First-principles data

[r2SCAN meta-GGA] Ba3CaLa2Nb2O12 in Pm: formation energy = -3.33 eV per atom
[PET-OMat-S (machine-learned potential)] calcium indium arsenide Ca3In2As4 in C2/m: formation energy = -0.78 eV per atom
[HSE06 hybrid DFT] Zr2IrCo in Cmcm: formation energy = -0.56 eV per atom
[r2SCAN meta-GGA] RbSnCl2I in P21/m: formation energy = -1.47 eV per atom
[PET-MAD-S 1.6 (machine-learned potential)] ZnCd4Se4S in I-4: formation energy = -0.80 eV per atom
[rMS-RPBEl] intermetallic BaSrCdHg3 in R3m (remark: doubtful: it includes the strain energy of another functional's geometry): formation energy = -0.42 eV per atom
[r2SCAN+D3(BJ)] Ag2AlGaS4 in I-4 (remark: doubtful: it includes the strain energy of another functional's geometry): formation energy = -0.81 eV per atom
[BLYP] intermetallic Ti2MoAu in P4/mmm (remark: doubtful: it includes the strain energy of another functional's geometry): formation energy = -0.35 eV per atom